PET-OMAD-S (machine-learned potential) run on Ru2ZrGe2 (I4/mmm) finished: atomic volume = 16.3 Å³/atom
r2SCAN meta-GGA run on AlScAg2O4 (P2/m), (1,1) superlattice finished: E_form = -2.30 eV atom⁻¹
r2SCAN meta-GGA run on V4Hf2AsP (Amm2), (1,1) superlattice finished: electronic DOS in a window of about ±0.4 eV centered on the Fermi energy = 0.531 states/eV per atom
EAM (force field) run on Ta2MoFe (P4/mmm) finished: Hill shear modulus = 69.19 GPa, Hill-averaged Young's modulus = 184.5 GPa, elastic constant C11 = 238.0 GPa, elastic constant C12 = 158.7 GPa, elastic constant C13 = 149.8 GPa, elastic constant C33 = 271.5 GPa
HSE12 run on TaMoIrRh (Pmmm) finished: atomic volume = 14.9 Å³/atom
DFT-LDA run on Ir3Ru3V2 (R-3m), (1,1) superlattice finished: electronic DOS in a window of about ±0.4 eV centered on the Fermi energy = 0.847 states/eV per atom
SCAN+rVV10 run on PbPt4Y2Ge (P-3m1), (1,1) superlattice finished: computed bandgap energy = 0.00 eV
r2SCAN-L run on AgYMgLi (F-43m), (1,1) superlattice (remark: doubtful: it includes the strain energy of another functional's geometry) finished: E_form = -0.04 eV atom⁻¹
PBEsol+DMFT run on MnCuNaTeSe (P3m1), (3,3) superlattice finished: largest local d moment surviving at long times in the paramagnet = 4.799 μB, highest instantaneous on-site magnetic moment of the d electrons = 4.821 μB
PBEsol+DMFT run on RuPtCoNi2Al3 (R3m), 1 + 1 superlattice finished: largest local d moment surviving at long times in the paramagnet = 1.330 μB, highest instantaneous on-site magnetic moment of the d electrons = 1.768 μB, ratio of the quasiparticle effective mass to the band mass = 3.178
r2SCAN meta-GGA run on Al6TiZr (I4mm), (1,1) superlattice finished: E_form = -0.48 eV atom⁻¹
DFT (PBEsol) run on Cu3NiPt2Pd2 (P4mm), (1,1) superlattice finished: Hill shear modulus = 68.42 GPa, Hill-averaged Young's modulus = 185.2 GPa, maximum phonon frequency at Γ (simulation cell) = 247.3 cm-1, polycrystalline Poisson's ratio ν (Hill average) = 0.353, isotropic aggregate VP = 4.716 km/s, transverse elastic wave velocity in the polycrystal = 2.246 km/s